Computed values

According to SevenNet-l3i5 (machine-learned potential), ordered TiTe2.5Se0.5 in Pm, #6 (remark: doubtful: it includes the strain energy of another functional's geometry) has a mixing energy relative to TiSe3 and TiTe3 in the P21/m structure of 3.611 meV per atom. At the SevenNet-l3i5 (machine-learned potential) level, Se2TeTi in Pm, #6 (remark: doubtful: it includes the strain energy of another functional's geometry) shows a mixing energy relative to TiSe3 and TiTe3 in the P21/m structure of 2.697 meV per atom. According to LDA, ordered TiTe1.5Se1.5 in Pm, #6 (remark: doubtful: it includes the strain energy of another functional's geometry) has a mixing energy relative to TiSe3 and TiTe3 in the P21/m structure of -1.907 meV per atom.